crystal	symmetry	system	functional	result
monoclinic MnB2O4	#15	double counting: following, kelvin: 600	PBEsol+DMFT at 600 K, paramagnetic	paramagnet's gap by DMFT 6.2 eV; paramagnet's largest lasting local moment along one axis by DMFT 4.9 μB; largest instantaneous local moment along one axis by DMFT 4.89 μB
tetragonal Pb4SbF11	#79	-	r²SCAN with spin-orbit coupling	valley splitting of the valence edge in r2SCAN 1 meV
cubic W3Ni3C	#227	compare: mixture	RPBE	volume in RPBE 12.35 Å³ per atom; formation energy in RPBE -0.019 eV per atom
tetragonal K4MgCr2F11	#131	-	r²SCAN+U	formation energy -3.2 eV per atom
orthorhombic FrFeF4	#51	-	r²SCAN+U	largest atomic moment 4.02 μB; magnetisation 0.00 T; lead of parallel spins over the best other order -98 meV per magnetic atom
BeGeF4	P4/n	-	r²SCAN+rVV10	volume 12 Å³ per atom
cubic Rb2NaNiCl6	#225	-	r²SCAN+rVV10	formation energy -1.7 eV per atom
hexagonal Li4NbS2Cl3	#187	-	HSE06+D3	volume 15 Å³ per atom